r²SCAN run on La2Rh2Sn (P4/mbm), (201) surface finished: work function φ = 3.15 eV
r²SCAN run on Sc5MgIn3 (P63/mcm), (10-10) surface finished: work function φ = 4.02 eV
r²SCAN run on Sc4OsPt3 (P4/mmm), (118) surface finished: work function φ = 3.52 eV
GGA-PBEsol run on As2Li4Y (R-3m, rhombohedral), (0001) facet finished: work function φ = 2.18 eV
r²SCAN run on CMo2Si2Th (P4/mmm, tetragonal), (103) facet finished: work function φ = 3.62 eV
r²SCAN run on Si4Y3Zn4 (Immm, orthorhombic), (114) facet finished: work function φ = 4.11 eV
r²SCAN run on C2GaMo5 (Immm, orthorhombic), (103) facet finished: work function φ = 4.79 eV
r²SCAN+rVV10 run on Ru2Ta (I4/mmm, tetragonal), (001) facet finished: work function φ = 4.39 eV
r²SCAN run on BFe2Ni (I-4, tetragonal), (001) facet finished: work function φ = 4.87 eV
r²SCAN+rVV10 run on Pd2PrSn4 (Cmcm, orthorhombic), (201) facet finished: work function φ = 4.17 eV